Calculated properties

compound	symmetry	system	theory	remark	result
bare NiSi(010), in the setting Pnma, whose b is the shortest axis	-	Zr atom (bonded to 4 N, and to Ni and Si of the surface) of intact adsorbed Zr(NMe2)4, coverage 0.44 per nm²	RPBE ΔSCF on r²SCAN+rVV10 geometries	not checked against measurements; the thin slab distorts; the surface is metastable, as it has a lower form; partly dissociated, with a bond stretched by over 18%; less sure for a transition metal in a compound	core-level Zr 3d5/2 binding-energy shift (relative to Zr bonded to 4 N in gaseous Zr(NMe2)4, after adding the adsorbate-free surface's work function) -0.10 eV
O interstitial near the amorphous HfO₂/amorphous InGaZn₄O₇ interface	-	z = 1.0 Å into a-InGaZn₄O₇ (z = 0 at interface 2), nearest bonded atoms 2 O at q = +2, 2 Hf and 1 Zn at q = -2	DFT (r2SCAN)	one site in one model; includes a wider rearrangement of the stack; the defect moves or rebonds away from this site; not converged with the cell's size; its depth differs with its charge; the same calculation in HSE06 missed its lab check	effective electron correlation energy, U_eff, of the defect in charge state -1 -0.52 eV
W(110) (clean surface)	-	surface W atom (bonded to 10 W, and to Ga of the adsorbate; level with the adsorbate-free surface's top heavy atom) beside intact adsorbed GaMe3, coverage = 0.88/nm2	RPBE ΔSCF on r²SCAN+rVV10 geometries	its lab check passed, but had no case like this; at best metastable, as a reacted form is lower	W 4f7/2 core-level binding energy relative to E_F (calibrated against one experimental peak) 31.10 eV; W 4f7/2 core-level shift with respect to the substrate line -0.30 eV
MoO₂Cl₂ on an initially clean (100) surface of TiC	-	undissociated, 0.82 molecules/nm²	r²SCAN+rVV10	-	shortest Cl_ads–Ti_surf bond distance 2.54 angstrom; shortest O_ads–Ti_surf bond distance 2.00 angstrom; shortest Mo_ads–C_surf bond distance 1.89 angstrom; maximum adsorption-induced Mo–Cl bond length change 0.225 angstrom; maximum adsorption-induced Mo–O bond length change 0.116 angstrom
bare Ge(100) with asymmetric dimers in a p(2×2) arrangement	-	reaction MeOH → OMe* + H* (dissociative adsorption), cell cross-section 1.28 nm² parallel to the surface	transition-state theory on HSE06-D3(BJ)//r²SCAN+rVV10	r2SCAN+rVV10 missed its lab check on barriers	common logarithm of the rate constant in s⁻¹ for the adsorbed reactant to cross the barrier at 300 °C 4.8; common logarithm of the rate constant in s⁻¹ for the adsorbed reactant to cross the barrier at 400 °C 6.0
aqueous hydrolysis of the silicon–nitrogen bond by H2O in silicon nitride modeled as the Si(OH)₃-NHSiH₃ cluster	-	model with 2 extra explicit waters, reacting associatively in pure water	ωB97M-V/SMD//B3LYP-D4	this method missed its lab check	E_el(reactant complex) − E_el(separated reactants) -43.6 kJ/mol; electronic energy of the first saddle point (Si–O bond making with 2 H transfers) relative to the separated-reactant asymptote 38.8 kJ/mol; relative electronic energy of the adduct intermediate (separated reactants set to zero) -44.9 kJ/mol; electronic energy change from the isolated reactants to transition state 2 (Si-N bond dissociation) -37.4 kJ/mol; electronic energy of the post-reaction complex with respect to the separated reactants -70.0 kJ/mol
abstraction reaction Ga(C₂H₅)₃ + CH₃ → Ga(C₂H₄)(C₂H₅)₂ + CH₄ in the gas phase	-	-	transition-state theory with Eckart tunneling on ωB97M-V//ωB97X-D3(BJ)	-	high-pressure-limit log₁₀(reaction efficiency per collision) at 100 °C -9.5; high-pressure-limit log₁₀(reaction efficiency per collision) at 200 °C -8.5; high-pressure-limit log₁₀(reaction efficiency per collision) at 300 °C -7.7; high-pressure-limit log₁₀(reaction efficiency per collision) at 400 °C -7.2
gaseous CFBrI2	-	name: bromofluorodiiodomethane	binary-encounter-Bethe (BEB) theory on G0W0 levels//ωB97X-D3(BJ)	not checked against measurements	electron-impact TICS at 70 eV 17.3 Å²; electron-impact TICS at 100 eV 16.2 Å²; electron-impact TICS at 200 eV 12.3 Å²; electron-impact TICS at 500 eV 7.02 Å²; electron-impact TICS at 1000 eV 4.20 Å²
Ti(NMe2)4 adsorbed on fluorinated rutile TiO2(110), with 5.2 terminal F and 5.2 bridging F per nm²	-	coverage 0.87 per nm², reacted: its Ti on 2 F, rearranged, and in the adsorbate 1 N-N bond formed	rev-vdW-DF2//r²SCAN+rVV10	not checked against measurements; electrons probably enter the slab's conduction band, so it's sensitive to the cell and method; depends on the slab's thickness; the surface is metastable, as it has a lower form; other products may be lower	E_ads for reactive adsorption from the gas phase (negative if exothermic) -2.59 eV
CO* → C* + O* on F-precovered Mo(110) (10.7 F atoms/nm²)	-	1.12 nm² of surface per periodic cell	RPBE//rev-vdW-DF2	the layer has a lower arrangement that the search missed; any barrier to entering the layer is left out	saddle-point energy with respect to the gaseous reactant 0.52 eV
OH-terminated amorphous Ta₂O₅ (4.7 OH nm⁻²)	-	C atom (in C8H20N2OTa; bonded to 2 H, N and C; C-N 1.46 Å, C-C 1.52 Å) of the adsorbed product of the step O-Ta(NtBu)(NEt2)2* + H2O → O-Ta(NtBu)(NEt2)(OH)* + HNEt2 (earlier: Ta(NtBu)(NEt2)3 binds at O-H and loses NEt2 as HNEt2), coverage = 0.79/nm2	r²SCAN+rVV10	one small patch, and a learned potential made the glass; the surface is metastable, as it has a lower form; the product may have lower forms	length of the shortest carbon–hydrogen bond 1.09 angstrom; distance from C to its farthest bonded H neighbor 1.10 angstrom; height z (z = 0 at the top heavy atom of the adsorbate-free surface) 0.5 angstrom
gas-phase conversion of WO₂ClI to WO₂I₂ via protonolysis by HI with release of HCl	-	-	CCSD(T)//ωB97X-D3(BJ)	the same calculation in ωB97M-V missed its lab check on activation energies; its basis overbinds saddles with such heavy atoms, so the barrier is probably too low	enthalpic barrier at 298 K from infinitely separated reactants along the singlet reaction path 54.4 kJ/mol
the gas-phase oxidative addition Rh(Me-amd)(CO)2 + Si2H6 → Rh(Me-amd)(SiH3)2(CO)2	-	Me-amd: N,N'-dimethylacetamidinate	transition-state theory with Eckart tunneling on PW6B95-D3(BJ)//ωB97X-D3(BJ)	the same calculation in ωB97M-V missed its lab check on rates; may be far slower at low pressure	log10 k_HPL at 100 °C (k in cm³/molecule/s) -21.0; log10 k_HPL at 200 °C (k in cm³/molecule/s) -19.7; log10 k_HPL at 300 °C (k in cm³/molecule/s) -18.9; log10 k_HPL at 400 °C (k in cm³/molecule/s) -18.3
HCHO adsorbed on (0001)-oriented ruthenium after prior adsorption of 1.9 C₅H₅ groups per nm²	-	1.59 nm² of surface per periodic cell	rev-vdW-DF2	-	sum of net atomic Bader charges over the adsorbate -0.63 e; Δφ on adsorption 0.02 eV; top harmonic vibrational frequency of the adsorbed species 2443 1/cm
BAs	F4̄3m	substitutional Ge on the As site at the As-core 30° Shockley partial, Burgers vector 1/6⟨112⟩, line along ⟨110⟩, glide plane (111), core structure: glide set, with its core atoms paired along the line, one defect per 13.5 Å of line	DFT (r2SCAN)	-	shortest bond length of Ge at the dislocation core in the -1 charge state 2.02 angstrom; Löwdin charge on Ge at the dislocation core in charge state -1 0.40 e; distance of the lowest-energy site from the dislocation core centre, charge state -1 0.9 angstrom; excess Voronoi volume of its most stable site in the clean dislocation core, for charge state -1 12.2 %
bare InN(101̄0)	-	reaction Al(CH3)3(g) → Al(CH3)2* + CH3* (dissociative adsorption; Al(CH3)2 goes to the N atom and CH3 to the In atom) at two top atoms that face each other across a trough (bare In and bare N), cell cross-section 1.61 nm² parallel to the surface	HSE06-D3(BJ)//r²SCAN+rVV10	not checked against measurements	reactant adsorption energy (negative if bound) -2.66 eV; reaction energy relative to the separated reactants -2.68 eV